{"compound": "amorphous 10:1:1 indium-gallium-zinc oxide", "system": "O atom (neighbours Zn at 2.12 Å (which has 4 O), In at 2.15 Å (5 O), In at 2.15 Å (6 O), In at 2.18 Å (5 O)), defect-free, quenched sample 7, 1 eV broadening, energy scale calibrated to ZnO's measured peak", "method": "LAK with a full core hole on r²SCAN geometries", "remark": "not checked against measurements; a learned potential made the glass", "maximum cross-section σ_max of the 1st of 3 O K-edge absorption peaks [Mb]": 1.05, "cross section at the 2nd of 3 maxima in the O K-edge NEXAFS [Mb]": 0.84, "σ_abs at the 3rd of 3 O K-edge peaks [Mb]": 0.45}
{"compound": "amorphous indium-zinc oxide (5:1 In:Zn)", "system": "O atom (neighbours In at 2.08 Å (which has 6 O), In at 2.22 Å (6 O), Zn at 2.25 Å (5 O), In at 2.27 Å (6 O)), defect-free, quenched sample 2, 1 eV broadening, energy scale calibrated to ZnO's measured peak", "method": "r²SCAN with a full core hole", "remark": "not checked against measurements; a learned potential made the glass", "maximum cross-section σ_max of the 1st of 5 O K-edge absorption peaks [Mb]": 0.91, "cross section at the 2nd of 5 maxima in the O K-edge NEXAFS [Mb]": 0.57, "σ_abs at the 3rd of 5 O K-edge peaks [Mb]": 0.71, "O K-edge NEXAFS peak height (absolute cross section, 4th of 5 peaks) [Mb]": 0.86, "O K-edge NEXAFS peak height (absolute cross section, 5th of 5 peaks) [Mb]": 0.37}